bare Ru(0001), surface Ru atom (bonded to 9 Ru, and to W of the adsorbate; level with the adsorbate-free surface's top heavy atom; one of 2 alike) beside the adsorbed product of the step W(CO)5* → W(CO)4* + CO* (earlier: W(CO)6 dissociates at its bond to CO), coverage 0.99 per nm² | r2SCAN ΔSCF on r2SCAN+rVV10 geometries (remark: its lab check passed, but had no case like this; the product may have lower forms) | Fermi-referenced Ru 3d5/2 XPS binding energy calibrated to a single measured peak: 279.56 eV | Ru 3d5/2 binding energy shift relative to the substrate peak: -0.43 eV | Ru 3d5/2 CLS in the initial-state approximation, relative to the substrate peak: -0.34 eV | Ru 3d5/2 XPS shift due to final-state effects, measured from the substrate's own peak: -0.09 eV